With rev-vdW-DF2, we obtain for the band of the O-H stretch of OH bonded to Si and Sn (one mode per cell) at the reacting site before the step Sn-O-H* + HfCl4 → Sn-O-HfCl3* + HCl (earlier: SnCl4 binds at O-H and loses Cl as HCl, then H2O replaces the grafted group's Cl with OH, releasing HCl (three times)) on SiO₂(101) (α-cristobalite, 4.9 single silanols/nm²) (1.6 nm² surface cell) (remark: such values missed their lab check in r2SCAN+rVV10) a harmonic frequency ω of 3591 cm^-1.